When a Ga atom (bonded to 4 O; to 5 O without the defect; 2.66 Å from the defect) at interstitial H (charge +1; as a hydroxyl; nearest metals Ga at 2.4 Å, Ga at 2.4 Å, Ga at 2.7 Å, Ga at 2.7 Å and Ga at 2.7 Å) in Ga2O3 (amorphous) is calculated with LAK on r²SCAN geometries (remark: such values missed their lab check; a learned potential made the glass), the ⁷¹Ga quadrupole coupling C_Q (eQV_zz/h) is 18.7 MHz. When the reaction Al (adatom) + Si (top layer) → Al (top layer) + Si (adatom) (an adatom's exchange into the top layer) on adsorbate-free Si0.75Ge0.25(001)-(2×1) with its in-plane lattice constrained to that of Si (−1.0%) (in-plane supercell area 2.36 nm²) is calculated with rev-vdW-DF2//r²SCAN+rVV10 (remark: not checked against measurements; one random arrangement of the alloy), the reaction energy, E(products) − E(reactants) is 0.30 eV. When gaseous CoI3 (name: cobalt triiodide) is calculated with ωB97M-V//ωB97X-D3(BJ) (remark: not checked against measurements; unsure, as CCSD(T) disagrees), the adiabatic electron affinity Eea is 4.67 eV. When an In atom (with a share of the trapped electrons; neighbours O at 2.12, 2.22, 2.24, 2.27 and 2.61 Å; nearest metal In at 2.79 Å; 5.37 Å from the defect) at an O vacancy holding one H (charge -1; as H on metal; the missing O was bonded to 3 In and 1 Ga; nearest metals Ga at 1.6 Å, In at 2.3 Å, In at 2.6 Å, In at 3.0 Å and In at 3.6 Å) in amorphous In-Ga oxide (In:Ga = 3:1) is calculated with DFT-r2SCAN (remark: a learned potential made the glass; it may ionize in a larger cell; metals trap two of the electrons, and in HSE06 such forms are almost never as stable as charge +1), the defect-induced increase in the s-electron population of the atom's sphere is 0.12. We ran rev-vdW-DF2 on NH on S's site in free-standing monolayer 2H-WS2 (remark: a lower bound, as the guest's own compounds aren't counted; not checked against measurements) and found that its neutral formation energy, W-rich, with N from N2 gas and H from H2 gas is -1.26 eV and its neutral formation energy, S-rich, with N from N2 gas and H from H2 gas is -0.01 eV. We ran DD-PBE0 on HSE06 geometries on B_C–H_i in 4H-silicon carbide (4H polytype, charge -1, spin 1/2, on the quasi-cubic site of C, about Cs symmetry, nucleus: H with 1 B at 1.31 Å and 2 Si at 1.68 to 1.70 Å, part of the defect and with the most spin) (remark: this charge is never the stable one) and found that its isotropic hyperfine constant a of the ¹H nucleus is 152 MHz, its ¹H anisotropic hyperfine constant b (A∥ = a + 2b) is 6.59 MHz and its net unpaired spin inside the atomic Voronoi polyhedron is 0.150 electrons. When the gas-phase dissociative ionization e⁻ + CoCp(CO)2 → CoCp(CO) + CO⁺ + 2 e⁻ is calculated with r²SCAN-D4//ωB97X-D3(BJ) (remark: not checked against measurements; the double hybrid and the other functionals disagree), the minimum energy thermochemically required for the reaction at 0 K is 15.79 eV. When wurtzite AlN with Zn on 16.7% of the cation sites and Ti on 16.7% of the cation sites ((0001) film at +1% biaxial strain, one quasi-random Al32Zn8Ti8N48 cell) is calculated with r²SCAN+rVV10, the volume per cation is 22.04 Å^3, the unit-cell c/a ratio is 1.560, the mean wurtzite internal parameter u is 0.3871 and the average in-plane normal stress, (σ1 + σ2)/2, tension positive is 3.7 GPa.